Simulation summary

Crystal & System & Functional & Remark & Ionization potential (IP) [eV] \\
\hline
SnSSe & isolated sheet, +0.75% uniaxial strain in its plane, at right angles to a shortest lattice vector & DFT (PBE) & doubtful & 6.41 \\